PBEsol on rescaled r²SCAN geometries gives a free-standing (100) nanofilm (thickness 0.8 nm) of copper dialuminide in I4/mcm, tetragonal (8-layer slab, Al-terminated on both sides, outermost Al–Al interlayer spacing 1.09 Å before relaxation, ordered H adlayer on the top surface at 3.5 atoms/nm²) (remark: not checked against measurements) an adsorption energy per H atom relative to ½ H2 (negative = bound, no ZPE) of 0.00 eV.